Calculated properties

- zircon-type ZrSiO4, nearest-neighbor N_O–Y_Zr pair, lowest-energy configuration for each charge state: r2SCAN (remark: the pair may not be bound; not checked against measurements) relaxation volume for q = -1, EF at the VBM 11.0 Å3, trace of the relaxation volume tensor for q = -1, EF at the CBM 6.6 Å3
- alpha-Al2O3, nearest-neighbor Ge_Al–Hf_Al pair, lowest-energy configuration for each charge state: r2SCAN (remark: not checked against measurements) V_rel (q = 0) 19.7 Å3, slope of the defect formation energy versus biaxial strain in the (001) plane (tensile positive) for charge state 0 -549 meV/%, strain derivative of the defect formation energy under uniaxial tension along [100], charge state 0 -194 meV/%
- InP, Rh_In, lowest-energy configuration for each charge state: r2SCAN (remark: the spin is unsure) V_rel (q = 0) -16.3 Å3, min. slope of formation energy vs. (001) biaxial tensile strain across orientational variants of the defect, charge 0 -1 meV/%, upper bound over defect orientations of the formation energy change per unit tensile biaxial strain in the (001) plane, defect charge 0 95 meV/%, lowest slope of formation energy vs. tensile strain among defect orientations, uniaxial stress along [110], charge 0 0 meV/%, highest slope of formation energy vs. tensile strain among defect orientations, uniaxial stress along [110], charge 0 47 meV/%
- Ti2AlN [P63/mmc], diffusion of interstitial C, relaxed minimum has C displacing N from its site, highest saddle of the (001) in-plane path, C with 3 Al and 2 Ti neighbours: r2SCAN (remark: rough, from a coarse k-mesh) Ω_rel 0.7 Å3
- 4H-SiC, nearest-neighbor Be_Si–Ga_Si pair, lowest-energy configuration for each charge state: HSEsol (remark: the pair may not be bound; not checked against measurements) relaxation volume for q = -2, EF at the VBM 3.8 Å3, trace of the relaxation volume tensor for q = -2, EF at the CBM 3.1 Å3, strain derivative of the defect formation energy, dE_f/dε, for biaxial tension in the (001) plane, q = -2, EF at the VBM -3 meV/%, minimum ∂E_form/∂ε over orientations, uniaxial tension along [100] with lateral relaxation, charge state -2, Fermi level at Ev -34 meV/%, maximum strain derivative of the defect formation energy over orientations, uniaxial tension along [100], charge state -2, Fermi level at the VBM 47 meV/%
- cubic In2O3, nearest-neighbor N_O–Ti_In pair, lowest-energy configuration for each charge state: DD-r2SCAN (remark: not checked against measurements) relaxation volume for q = +3, EF at the VBM 3.3 Å3, trace of the relaxation volume tensor for q = +3, EF at the CBM 20.4 Å3
- cubic Y2O3 [Ia-3], interstitial Sn, in the lowest form on its migration path: PBEsol (remark: not checked against measurements) relaxation volume for q = +4, EF at the VBM 15.3 Å3, trace of the relaxation volume tensor for q = +4, EF at the CBM 31.7 Å3
- monoclinic HfO2 [P21/c], Ba on Hf's site next to interstitial Cu, in its lowest form at each charge: r2SCAN (remark: not checked against measurements) relaxation volume for q = -3, EF at the VBM 32.8 Å3, trace of the relaxation volume tensor for q = -3, EF at the CBM 30.2 Å3, strain derivative of the defect formation energy, dE_f/dε, for biaxial tension in the (001) plane, q = -3, EF at the VBM -662 meV/%, formation energy strain slope, uniaxial tension ∥ [100], q = -3, EF − E_VBM = 0 -374 meV/%